Computed values

We ran r²SCAN on VCo6Ga [P4/mmm, No. 123] and found that its magnetization is 0.87 T and its spin polarization at EF is -60 %.

When MgPu2Br6 [C2/m, No. 12] is calculated with r2SCAN+rVV10, the magnetization is 0.51 T.